Computed values

Compound & Space group & System & Functional & Result \\
\hline
GaN & - & O incorporated on the N sublattice complexed with B incorporated on the Ga sublattice, charge +1, Cs symmetry, atom: the defect's B, with 3 N as neighbours & r²SCAN & on-site force constant along the stiffest axis (all other atoms fixed) 26.5 eV/Å²; second-largest eigenvalue of the single-atom Hessian (all other atoms frozen) 25.4 eV/Å²; minimum principal value of the onsite force-constant tensor Φ$_{ii}$ (all other atoms clamped) 15.7 eV/Å² \\
3C-SiC & F-43m & B on Si's site next to interstitial H, 3C polytype, charge 0, C3v symmetry, atom: the defect's H, with 1 C as neighbours & r²SCAN & on-site force constant along the stiffest axis (all other atoms fixed) 33.3 eV/Å²; second-largest eigenvalue of the single-atom Hessian (all other atoms frozen) 1.35 eV/Å²; minimum principal value of the onsite force-constant tensor Φ$_{ii}$ (all other atoms clamped) 1.34 eV/Å²; harmonic zero-point energy difference (H minus D) 74 meV \\
GaAs & - & vacant As site complexed with Si incorporated on the As sublattice, charge 0, C1 symmetry, atom: the defect's Si, with 4 Ga as neighbours & r²SCAN & on-site force constant along the stiffest axis (all other atoms fixed) 14.2 eV/Å²; second-largest eigenvalue of the single-atom Hessian (all other atoms frozen) 13.6 eV/Å²; minimum principal value of the onsite force-constant tensor Φ$_{ii}$ (all other atoms clamped) 9.81 eV/Å² \\
alpha-quartz SiO$_2$ & - & F interstitial complexed with Al incorporated on the Si sublattice, charge -1, C1 symmetry, atom: the defect's Al, with 4 O as neighbours & r²SCAN & on-site force constant along the stiffest axis (all other atoms fixed) 37.6 eV/Å²; second-largest eigenvalue of the single-atom Hessian (all other atoms frozen) 32.9 eV/Å²; minimum principal value of the onsite force-constant tensor Φ$_{ii}$ (all other atoms clamped) 19.8 eV/Å² \\